Computed values

Within rev-vdW-DF2, an ordered monolayer of the sulfonic acid C10H5F17O3S (R-SO3H → RSO3* + H*, R = 1H,1H,2H,2H-perfluorodecyl, H* on a surface anion) on unpassivated (110) face of rutile-structured SnO2 (2.33 molecules per nm², 1 per cell) (remark: this kind of calculation missed its lab check; sensitive to the slab's thickness) is found to have a monolayer thickness (from the uncoated surface's top atom to the molecules', not counting H) of 10.0 Å.